Q: What does LDA give for In₂MnFeO₆ (P-6m2, no. 187)?
A: The density of states within about 0.4 eV of the Fermi level is 0.173 states/eV per atom, the spin polarisation near the Fermi level is -15.27 % and the largest spin moment on one atom is 4.070 μB.

Q: What does r²SCAN give for Cu₂TlTe₂ (I4/mmm, no. 139)?
A: The density of states within about 0.4 eV of the Fermi level is 0.364 states/eV per atom.

Task: estimate the GGA-PBE result for a neutral Nb vacancy in NbO (Pm-3m) (24-atom cell).
Answer: density of states within about 0.4 eV of the Fermi level 0.374 states/eV per atom

Task: estimate the GGA-PBEsol result for substitutional N on the O site (next to 1 Ti and 2 V) in HfTiV₂O₈ (Immm, no. 71) (4.17% N doping).
Answer: density of states within about 0.4 eV of the Fermi level 0.328 states/eV per atom, spin polarisation near the Fermi level 85.79 %, net spin moment of the cell 5 μB and largest spin moment on one atom 1.152 μB

Q: What does GGA-PBEsol give for SnScInSe4 (F222)?
A: The density of states within about 0.4 eV of the Fermi level is 0.256 states/eV per atom.

Q: What does PW91 give for Pd4Te3S5 (R3)?
A: The density of states within about 0.4 eV of the Fermi level is 0.532 states/eV per atom.

Q: What does GFN1-xTB (tight binding) give for substitutional Bi on the Nb site in NbWS₃Se (P3m1, no. 156) (1 in every 4 substituted)?
A: The density of states within about 0.4 eV of the Fermi level is 0.520 states/eV per atom.

Q: What does GGA-PBEsol give for a neutral Ta vacancy in Hf2TaNbC4 (P2/m) (32-atom cell)?
A: The density of states within about 0.4 eV of the Fermi level is 0.249 states/eV per atom.